First-principles data

Ba₂Mg₂BiAsH₂ (No. 11) was studied in PET-OMAD-S (machine-learned potential), where its bulk modulus K equals 30 GPa.

Sr₂SCl₂ (No. 12) was studied in r²SCAN+D3(BJ), where its bulk modulus K equals 22 GPa.

CrSeBr (No. 156) was studied in rVV10, where its bulk modulus K equals 33 GPa.

SrAgCuGe2 (I-4m2) was studied in PBEsol, where its bulk modulus K equals 77 GPa.